Simulation summary

Task: estimate the GGA-PBEsol result for NaYSSe [No. 65].
Answer: aggregate shear-wave velocity V$_{S}$ 2.898 km/s and θ$_{D}$ from the mean sound velocity 335.4 K

Task: estimate the r²SCAN result for Al$_{2}$Fe$_{2}$Re$_{3}$Cr [No. 69].
Answer: aggregate shear-wave velocity V$_{S}$ 3.270 km/s and θ$_{D}$ from the mean sound velocity 462.7 K

Q: What does GGA-PBEsol give for CdBeSe2 [Cm]?
A: The aggregate shear-wave velocity V$_{S}$ is 2.288 km/s and the θ$_{D}$ from the mean sound velocity is 272.3 K.

Q: What does BEEF-vdW give for PtNiTa$_{6}$ [No. 200]?
A: The aggregate shear-wave velocity V$_{S}$ is 2.472 km/s and the θ$_{D}$ from the mean sound velocity is 318.9 K.